Computed values

[HSE06 ΔSCF on r²SCAN+rVV10 geometries] amorphous HfO2 with 6.7 OH groups/nm², surface Hf atom (bonded to 6 O, and to F of the adsorbate; 3.3 Å below the adsorbate-free surface's top heavy atom) beside intact adsorbed SF4, coverage 0.84 per nm² (remark: its lab check passed, but had no case like this; one small patch, and a learned potential made the glass; its calibration, in a metal, may not carry over; less sure for a transition metal in a compound): EB(Hf 4f7/2) (adsorbate-free surface E_vac = 0, calibrated to one experimental line) = 20.87 eV